Computed values

1. wurtzite GaN with 41.7% Sc on the cation sublattice, (0001) film at -3% biaxial strain, one quasi-random Ga28Sc20N48 cell, lowest unconstrained path found for polarization reversal in 48 formula units: r2SCAN+rVV10 (remark: not checked against measurements) activation barrier for ferroelectric switching 84.4 meV per formula unit